First-principles data

crystal  symmetry  theory  400–700 nm absorption cross section per volume of a sphere in water in the small-particle limit [μm²/μm³]  700–1350 nm absorption cross section per volume of a sphere in water in the small-particle limit [μm²/μm³]
Rh3PtGe2  No. 26  r²SCAN  15  4.1
Mg2NiZn  No. 44  r²SCAN  11  6.2
Ni7InSb2  No. 139  r²SCAN  22  3.7
PdPt3Te8  No. 12  r²SCAN+rVV10  15  3.9
FeIr2Al4  No. 166  r²SCAN  22  4.8
La3Al2  P4/mbm  r²SCAN  24  5.5
LaRuIn2  No. 63  r²SCAN  13  7.4
Mg2Ta2FeCoIr2  No. 115  r²SCAN  8.8  5.4
Ga5Sn2  No. 12  r²SCAN  6.0  1.8
MgV4GaC2  No. 187  r²SCAN  13  5.8
PaTc2Al  No. 123  r²SCAN  9.3  5.1
TaFeRhPt  No. 47  r²SCAN  7.5  2.5